Computed values

According to r²SCAN, monoclinic La3ONS2 (space group C2/m) (at T = 300 K) has a lattice thermal conductivity within one 100 nm grain (a) of 2.9 W/(m K), a lattice thermal conductivity within one 100 nm grain (b) of 4.8 W/(m K) and a lattice thermal conductivity within one 100 nm grain (c) of 1.9 W/(m K). At the r²SCAN+rVV10 level, trigonal Ca3TeS2 (space group P-3m1) (at T = 600 K) shows a lattice thermal conductivity within one 100 nm grain (a) of 2.8 W/(m K), a lattice thermal conductivity within one 100 nm grain (b) of 2.8 W/(m K) and a lattice thermal conductivity within one 100 nm grain (c) of 1.8 W/(m K).